First-principles data

## Ag<sub>6</sub>GeO<sub>8</sub>Se in I4<sub>1</sub>/amd
DFT-HSE06 results
calculated least direct gap: 0.71 eV